Relaxed structures from a DFT study of interstitial H at the Sb core of the 30° Shockley partial in AlSb (F-43m)

They can include metastable forms and reference structures, such as a clean host or a free molecule. Learned potentials proposed many of the starting structures, and made any amorphous part.

The defect in the dipole's cell (Al288HSb288, charge -3), relaxed in r2SCAN:
577
Lattice="23.3494 -21.4254 1.0394 22.1577 21.4254 -0.9375 0 0 17.4789" pbc="T T T"
Sb 13.611 10.244 -0.397
Al 16.151 11.128 -0.261
Al 31.303 11.176 -0.332
Sb 18.728 6.679 -0.212
Sb 26.316 6.678 -0.18
Al 21.255 7.564 -0.176
Al 28.829 7.574 -0.24
Sb 21.233 10.24 -0.189
Sb 28.799 10.245 -0.242
Al 23.759 11.133 -0.184
Sb 16.179 13.812 -0.232
Al 18.719 14.697 -0.153
Al 26.291 14.709 -0.177
Al 18.787 4 -0.141
Al 26.386 4.005 -0.121
Sb 23.767 13.807 -0.142
Sb 18.781 17.373 -0.058
Sb 26.33 17.38 -0.086
Al 16.455 0.437 0.02
Al 21.322 18.28 -0.027
Sb 13.968 -0.475 0.088
Al 14.096 -3.144 0.268
Al 29.266 -3.119 0.252
Sb 31.911 -7.566 0.426
Al 11.654 -6.721 0.449
Sb 11.613 -4.07 0.429
Sb 34.46 -3.91 0.416
Al 34.442 -6.616 0.526
Sb 9.136 -7.597 0.644
Al 6.695 -3.131 0.795
H 10.05 -0.632 0.762
Al 37.021 -3.064 0.912
Sb 6.82 -0.455 1.038
Al 4.345 0.455 1.05
Sb 44.848 -0.464 1.187
Al 42.366 0.451 1.243
Sb 4.628 3.127 1.343
Sb 37.184 -0.402 1.368
Al 7.214 3.963 1.458
Sb 7.251 6.658 1.53
Al 37.576 4.086 1.616
Sb 37.62 6.747 1.652
Al 9.8 7.527 1.713
Sb 35.068 3.265 1.808
Al 32.587 7.635 1.8
Sb 32.57 10.292 1.825
Al 12.342 11.165 1.764
Sb 12.428 3.061 1.852
Sb 14.908 6.672 1.872
Sb 30.095 6.687 1.936
Sb 17.429 10.243 1.936
Al 14.955 3.986 1.958
Al 30.157 4.012 2.002
Sb 22.53 6.674 2.015
Al 17.441 7.562 1.96
Al 25.049 7.564 2.006
Sb 25.017 10.235 1.997
Al 19.962 11.13 1.993
Al 27.535 11.128 1.953
Sb 19.979 13.808 2.033
Sb 27.525 13.793 1.995
Sb 32.735 -0.452 2.117
Sb 20.081 3.115 2.062
Sb 27.653 3.111 2.068
Al 22.597 4 2.077
Al 22.511 14.703 2.053
Sb 22.562 17.378 2.146
Al 25.094 18.288 2.123
Sb 17.748 -0.452 2.215
Sb 25.302 -0.46 2.216
Al 20.242 0.442 2.205
Al 27.809 0.438 2.179
Al 12.778 0.425 2.293
Sb 20.393 -18.295 2.401
Al 22.921 -17.394 2.374
Sb 22.994 -14.716 2.449
Al 22.991 -6.69 2.445
Sb 15.374 -4.031 2.445
Sb 22.929 -4.016 2.367
Al 17.868 -3.124 2.369
Al 25.449 -3.132 2.377
Al 17.975 -13.801 2.503
Al 25.527 -13.829 2.47
Sb 17.978 -11.131 2.524
Sb 25.549 -11.15 2.49
Al 28.087 -10.277 2.55
Al 20.496 -10.247 2.481
Sb 20.471 -7.574 2.455
Sb 28.075 -7.594 2.507
Al 15.422 -6.698 2.513
Sb 30.561 -4.014 2.48
Al 33.086 -3.076 2.532
Sb 10.366 -0.669 2.464
Al 12.939 -10.273 2.627
Sb 12.922 -7.619 2.613
Al 30.605 -6.694 2.585
Al 35.046 0.725 2.616
Sb 33.167 -11.193 2.698
Sb 35.712 -7.559 2.743
Al 10.412 -3.313 2.702
Al 7.88 -6.735 2.86
Al 38.261 -6.702 2.982
Sb 7.878 -4.085 2.958
Sb 38.317 -4.021 3.073
Al 40.881 -3.144 3.175
Sb 3.071 -0.454 3.219
Al 8.079 0.393 3.319
Al 0.584 0.453 3.294
Sb 41.129 -0.474 3.411
Al 38.638 0.4 3.51
Sb 8.494 3.053 3.66
Sb 38.797 3.102 3.75
Sb 11.074 6.598 3.931
Al 36.364 7.635 3.85
Al 11.081 3.882 3.992
Al 33.866 4.192 4.003
Sb 33.828 6.83 3.993
Al 13.603 7.543 4.034
Sb 13.61 10.244 3.974
Al 31.311 11.153 4.037
Al 28.833 7.577 4.128
Sb 28.799 10.244 4.127
Al 16.148 11.134 4.11
Sb 16.172 13.82 4.141
Sb 16.27 3.11 4.176
Sb 31.425 3.114 4.174
Al 18.791 4.003 4.229
Al 26.383 4.001 4.247
Sb 18.73 6.68 4.158
Sb 26.32 6.675 4.188
Al 21.256 7.564 4.194
Sb 21.233 10.239 4.18
Al 23.758 11.132 4.187
Sb 23.766 13.806 4.227
Al 18.714 14.7 4.222
Al 26.289 14.708 4.197
Al 31.517 0.417 4.326
Sb 23.874 3.109 4.272
Sb 18.771 17.378 4.323
Sb 26.331 17.377 4.283
Al 21.313 18.283 4.347
Sb 21.521 -0.451 4.402
Sb 29.02 -0.46 4.407
Al 16.495 0.438 4.393
Al 24.026 0.436 4.388
Al 21.65 -3.123 4.539
Sb 14.024 -0.47 4.493
Sb 24.169 -18.293 4.55
Al 19.143 -17.399 4.603
Al 26.72 -17.403 4.576
Al 21.736 -13.825 4.641
Sb 24.261 -7.584 4.641
Al 19.201 -6.684 4.637
Sb 19.142 -4.013 4.562
Sb 26.731 -4.028 4.586
Al 14.111 -3.148 4.63
Al 29.254 -3.123 4.629
Sb 19.215 -14.719 4.672
Sb 26.789 -14.721 4.655
Sb 29.366 -11.169 4.749
Sb 21.753 -11.147 4.664
Al 24.28 -10.26 4.67
Al 16.717 -10.242 4.717
Sb 16.691 -7.576 4.696
Al 26.79 -6.704 4.675
Al 29.342 -13.864 4.75
Sb 14.204 -11.133 4.804
Sb 31.914 -7.567 4.795
Al 11.679 -6.781 4.831
Sb 34.476 -3.91 4.781
Al 31.903 -10.268 4.859
Al 34.447 -6.618 4.892
Sb 11.662 -4.147 4.866
Sb 9.146 -7.617 5.018
Al 6.689 -3.113 5.183
Al 35.102 0.726 5.231
Al 37.058 -3.099 5.261
Al 4.331 0.447 5.424
Sb 6.799 -0.453 5.488
Sb 44.818 -0.459 5.568
Al 42.322 0.447 5.642
Sb 37.409 -0.471 5.719
Sb 4.63 3.119 5.716
Al 7.224 3.932 5.855
Sb 7.256 6.636 5.906
Al 37.601 4.088 5.95
Sb 37.628 6.748 6.011
Sb 35.11 3.242 6.131
Al 9.8 7.523 6.086
Al 12.34 11.165 6.134
Sb 12.434 3.029 6.23
Sb 14.908 6.667 6.242
Al 32.581 7.644 6.208
Sb 32.569 10.298 6.216
Sb 10.29 -0.627 6.272
Al 14.946 3.979 6.329
Al 30.147 4.017 6.34
Sb 30.09 6.691 6.307
Al 17.439 7.56 6.328
Sb 17.429 10.241 6.303
Al 27.539 11.135 6.324
Sb 20.084 3.116 6.433
Sb 27.645 3.112 6.437
Al 22.6 4.001 6.448
Sb 22.533 6.676 6.385
Al 25.052 7.566 6.373
Sb 25.02 10.238 6.367
Al 19.962 11.127 6.362
Sb 19.981 13.803 6.4
Sb 27.535 13.801 6.364
Al 22.51 14.701 6.421
Sb 32.951 -0.391 6.471
Sb 22.563 17.374 6.512
Al 25.093 18.286 6.49
Sb 17.763 -0.451 6.595
Sb 25.273 -0.463 6.599
Al 20.255 0.444 6.578
Al 27.769 0.438 6.576
Al 22.914 -17.396 6.745
Sb 22.924 -4.017 6.739
Al 17.872 -3.123 6.742
Al 25.443 -3.133 6.749
Al 12.671 0.358 6.652
Sb 20.383 -18.297 6.775
Sb 22.991 -14.717 6.82
Al 25.526 -13.829 6.84
Sb 20.469 -7.574 6.826
Al 22.988 -6.69 6.816
Sb 15.377 -4.025 6.821
Sb 30.586 -3.992 6.844
Al 17.979 -13.798 6.869
Sb 17.979 -11.129 6.893
Sb 25.552 -11.147 6.859
Al 28.09 -10.271 6.919
Al 20.496 -10.245 6.851
Sb 28.084 -7.585 6.876
Al 15.425 -6.693 6.886
Al 33.117 -3.041 6.889
Al 12.943 -10.283 7.013
Sb 12.933 -7.635 7.009
Al 30.617 -6.678 6.953
Al 10.404 -3.136 7.026
Sb 33.166 -11.196 7.068
Sb 35.708 -7.559 7.115
Al 7.891 -6.713 7.225
Sb 7.907 -4.063 7.323
Al 38.254 -6.699 7.363
Sb 38.299 -4.016 7.469
Al 40.86 -3.133 7.555
Sb 3.061 -0.458 7.586
Al 0.588 0.455 7.655
Sb 41.039 -0.455 7.819
Al 8.314 0.303 7.753
Al 38.539 0.48 7.961
Sb 8.52 3.012 8.045
Sb 38.778 3.155 8.133
Al 36.369 7.609 8.221
Al 33.863 4.065 8.347
Sb 11.079 6.601 8.3
Sb 13.612 10.245 8.343
Al 11.082 3.885 8.353
Sb 33.853 6.733 8.352
Al 13.605 7.545 8.402
Al 31.304 11.179 8.408
Sb 16.269 3.11 8.544
Sb 31.388 3.137 8.533
Sb 18.73 6.68 8.528
Al 28.83 7.575 8.501
Sb 28.8 10.245 8.498
Al 16.151 11.129 8.478
Sb 16.178 13.812 8.507
Al 31.598 0.474 8.615
Sb 23.877 3.11 8.644
Al 18.788 4.003 8.598
Al 26.387 4.006 8.619
Sb 26.316 6.679 8.56
Al 21.256 7.565 8.563
Sb 21.233 10.24 8.55
Al 23.759 11.133 8.556
Sb 23.766 13.807 8.597
Al 18.718 14.697 8.586
Al 26.289 14.711 8.564
Sb 29.092 -0.451 8.743
Sb 18.779 17.373 8.68
Sb 26.328 17.379 8.652
Al 21.318 18.28 8.711
Sb 13.999 -0.467 8.844
Sb 21.513 -0.453 8.783
Al 16.472 0.437 8.757
Al 24.013 0.437 8.771
Sb 24.171 -18.292 8.917
Al 26.722 -17.402 8.943
Sb 19.14 -4.015 8.936
Al 21.648 -3.125 8.912
Al 19.142 -17.391 8.978
Sb 19.212 -14.712 9.044
Sb 26.79 -14.72 9.024
Al 21.735 -13.822 9.011
Sb 21.755 -11.143 9.034
Al 24.281 -10.257 9.039
Sb 24.264 -7.579 9.009
Al 19.199 -6.687 9.01
Al 26.794 -6.698 9.042
Sb 26.739 -4.02 8.953
Al 14.098 -3.136 9.001
Al 29.265 -3.119 8.992
Al 29.344 -13.866 9.116
Sb 29.366 -11.171 9.116
Al 16.713 -10.249 9.088
Sb 16.689 -7.581 9.068
Sb 14.205 -11.157 9.183
Al 31.902 -10.268 9.227
Sb 31.91 -7.567 9.165
Al 11.666 -6.73 9.189
Sb 11.632 -4.089 9.191
Sb 34.46 -3.91 9.156
Al 34.441 -6.616 9.265
Sb 9.144 -7.596 9.387
Al 6.689 -3.115 9.543
Al 37.021 -3.064 9.651
Sb 6.79 -0.453 9.827
Al 4.324 0.451 9.783
Sb 44.841 -0.464 9.924
Al 42.361 0.451 9.981
Sb 37.187 -0.403 10.108
Sb 4.631 3.122 10.083
Al 7.231 3.932 10.209
Sb 7.256 6.637 10.271
Al 37.577 4.084 10.358
Sb 37.621 6.745 10.396
Sb 35.068 3.264 10.548
Al 9.8 7.525 10.451
Al 32.587 7.637 10.54
Al 12.341 11.165 10.503
Sb 10.252 -0.593 10.615
Sb 12.434 3.035 10.594
Sb 14.909 6.669 10.611
Sb 32.571 10.293 10.565
Al 14.945 3.98 10.697
Al 30.157 4.013 10.742
Sb 30.096 6.688 10.676
Al 17.44 7.562 10.699
Al 25.05 7.567 10.745
Sb 17.429 10.243 10.676
Sb 25.02 10.239 10.736
Al 19.962 11.13 10.733
Al 27.539 11.138 10.692
Sb 27.536 13.804 10.731
Sb 20.081 3.116 10.802
Sb 27.653 3.112 10.808
Al 22.597 4.002 10.817
Sb 22.531 6.676 10.755
Sb 19.978 13.808 10.773
Al 22.509 14.703 10.791
Sb 32.736 -0.451 10.856
Al 27.809 0.438 10.92
Sb 22.559 17.377 10.885
Al 25.088 18.289 10.857
Sb 17.745 -0.45 10.962
Sb 25.301 -0.459 10.959
Al 12.65 0.359 11.002
Al 20.238 0.444 10.951
Sb 20.391 -18.295 11.14
Al 22.918 -17.393 11.111
Sb 22.928 -4.015 11.109
Al 17.864 -3.121 11.112
Al 25.448 -3.131 11.118
Sb 22.993 -14.715 11.188
Al 17.975 -13.8 11.244
Al 25.526 -13.829 11.207
Sb 25.549 -11.149 11.228
Al 20.496 -10.246 11.221
Sb 20.471 -7.573 11.197
Sb 28.074 -7.593 11.244
Al 22.99 -6.689 11.186
Sb 15.369 -4.023 11.187
Sb 30.562 -4.014 11.219
Sb 17.978 -11.13 11.266
Al 28.087 -10.275 11.286
Al 15.419 -6.689 11.255
Al 30.605 -6.694 11.324
Al 33.086 -3.076 11.271
Sb 33.167 -11.194 11.436
Al 12.938 -10.267 11.374
Sb 12.921 -7.613 11.363
Al 10.393 -3.106 11.371
Al 35.048 0.724 11.356
Sb 35.712 -7.559 11.482
Al 7.89 -6.707 11.596
Al 38.261 -6.702 11.722
Sb 7.906 -4.059 11.688
Sb 38.318 -4.021 11.813
Al 40.882 -3.144 11.916
Sb 3.047 -0.453 11.952
Al 0.568 0.454 12.033
Al 8.265 0.323 12.074
Sb 41.132 -0.474 12.153
Al 38.64 0.399 12.252
Sb 8.509 3.022 12.411
Sb 38.798 3.1 12.491
Al 36.364 7.639 12.593
Al 11.076 3.886 12.711
Al 33.867 4.192 12.743
Sb 11.077 6.602 12.667
Sb 33.829 6.831 12.733
Sb 13.612 10.246 12.713
Al 13.604 7.546 12.769
Al 16.149 11.135 12.849
Al 31.312 11.16 12.774
Sb 16.267 3.109 12.913
Sb 31.425 3.114 12.913
Sb 18.729 6.679 12.897
Sb 26.32 6.677 12.928
Al 21.255 7.563 12.933
Al 28.833 7.58 12.867
Sb 21.233 10.239 12.919
Sb 28.801 10.248 12.865
Al 23.758 11.133 12.925
Sb 16.173 13.821 12.881
Al 26.288 14.709 12.931
Sb 23.874 3.109 13.012
Al 18.787 4.001 12.968
Al 26.383 4.002 12.986
Sb 23.766 13.806 12.965
Al 18.715 14.701 12.961
Sb 26.326 17.378 13.018
Sb 21.517 -0.451 13.147
Sb 29.021 -0.459 13.147
Al 16.454 0.435 13.125
Al 24.023 0.437 13.131
Al 31.518 0.417 13.065
Sb 18.772 17.378 13.064
Al 21.314 18.283 13.087
Sb 13.975 -0.466 13.206
Sb 24.166 -18.292 13.287
Al 19.143 -17.399 13.342
Al 26.718 -17.4 13.306
Sb 19.138 -4.011 13.305
Sb 26.732 -4.028 13.326
Al 21.647 -3.123 13.28
Sb 19.216 -14.719 13.412
Sb 26.788 -14.718 13.392
Al 21.737 -13.825 13.38
Sb 21.754 -11.147 13.403
Al 24.28 -10.26 13.409
Sb 16.688 -7.572 13.437
Sb 24.262 -7.584 13.38
Al 19.199 -6.682 13.379
Al 26.791 -6.704 13.414
Al 14.09 -3.133 13.368
Al 29.255 -3.123 13.369
Al 29.342 -13.86 13.478
Sb 29.365 -11.166 13.484
Sb 14.203 -11.129 13.549
Al 16.716 -10.238 13.457
Sb 31.914 -7.566 13.534
Sb 11.618 -4.075 13.544
Sb 34.476 -3.909 13.521
Al 31.903 -10.267 13.596
Al 11.66 -6.72 13.553
Al 34.447 -6.617 13.632
Sb 9.146 -7.609 13.751
Al 6.686 -3.121 13.905
Al 37.058 -3.099 14.001
Al 35.103 0.725 13.971
Al 4.309 0.461 14.144
Sb 6.767 -0.452 14.156
Sb 44.82 -0.459 14.316
Al 42.323 0.447 14.387
Sb 4.627 3.129 14.449
Sb 37.41 -0.472 14.46
Al 7.219 3.955 14.563
Sb 7.252 6.653 14.637
Al 37.602 4.087 14.69
Sb 37.629 6.747 14.75
Al 9.8 7.527 14.817
Sb 35.111 3.241 14.871
Al 32.582 7.647 14.946
Al 12.341 11.166 14.873
Sb 10.246 -0.59 15.048
Sb 12.432 3.042 14.957
Sb 14.908 6.67 14.979
Sb 30.091 6.693 15.046
Sb 17.43 10.242 15.043
Sb 32.568 10.302 14.953
Al 14.945 3.982 15.064
Al 30.147 4.018 15.079
Sb 22.531 6.675 15.124
Al 17.439 7.561 15.067
Al 25.051 7.565 15.112
Sb 25.019 10.238 15.105
Al 19.963 11.128 15.101
Al 27.538 11.134 15.062
Sb 19.983 13.804 15.14
Sb 27.532 13.801 15.1
Sb 32.953 -0.39 15.211
Sb 20.081 3.115 15.172
Sb 27.646 3.112 15.176
Al 22.598 4 15.187
Al 22.513 14.702 15.16
Al 25.098 18.288 15.226
Sb 25.275 -0.463 15.338
Sb 17.737 -0.449 15.329
Al 20.237 0.442 15.317
Al 27.77 0.438 15.315
Sb 22.567 17.376 15.252
Al 12.643 0.373 15.368
Sb 20.383 -18.297 15.514
Al 22.914 -17.396 15.483
Sb 22.925 -4.018 15.478
Al 17.861 -3.121 15.481
Al 25.443 -3.134 15.489
Sb 22.992 -14.717 15.559
Al 17.981 -13.798 15.608
Al 25.527 -13.828 15.577
Sb 17.98 -11.13 15.632
Sb 25.552 -11.147 15.598
Al 20.497 -10.246 15.59
Sb 20.47 -7.574 15.564
Sb 28.084 -7.584 15.614
Al 15.418 -6.688 15.626
Al 22.989 -6.691 15.556
Sb 15.363 -4.021 15.555
Sb 30.587 -3.992 15.584
Al 33.117 -3.041 15.629
Al 12.935 -10.259 15.747
Al 28.09 -10.269 15.655
Sb 12.915 -7.602 15.733
Al 30.618 -6.678 15.692
Al 10.38 -3.115 15.731
Sb 33.167 -11.193 15.806
Sb 35.708 -7.558 15.855
Al 7.887 -6.716 15.956
Al 38.255 -6.698 16.102
Sb 7.899 -4.066 16.05
Sb 38.3 -4.015 16.209
Al 40.861 -3.133 16.296
Sb 3.079 -0.455 16.329
Al 8.181 0.371 16.355
Al 0.6 0.454 16.4
Sb 41.039 -0.455 16.563
Al 38.539 0.479 16.703
Sb 8.492 3.047 16.767
Sb 38.78 3.155 16.873
Sb 11.074 6.604 17.038
Al 36.367 7.613 16.955
Al 11.07 3.889 17.069
Al 33.863 4.065 17.086
Sb 33.853 6.734 17.091
Al 13.604 7.544 17.139
Sb 16.265 3.109 17.281
Sb 31.388 3.138 17.272
Al 31.599 0.475 17.353
Sb 23.876 3.109 17.383
Sb 21.511 -0.454 17.515
Sb 29.093 -0.451 17.482
Al 24.011 0.436 17.507
Al 21.646 -3.125 17.649
Sb 24.171 -18.292 17.656
Al 19.144 -17.391 17.718
Al 26.719 -17.399 17.677
Sb 24.266 -7.58 17.748
Al 19.198 -6.687 17.747
Sb 19.138 -4.016 17.67
Sb 26.74 -4.021 17.692
Sb 19.213 -14.712 17.783
Sb 26.789 -14.718 17.763
Al 29.34 -13.856 17.849
Al 21.737 -13.823 17.751
Sb 21.756 -11.144 17.773
Al 24.282 -10.258 17.779
Al 16.713 -10.25 17.825
Sb 16.687 -7.582 17.803
Al 26.796 -6.7 17.782
Sb 14.202 -11.151 17.91
Sb 29.364 -11.164 17.855
Al 31.902 -10.267 17.966
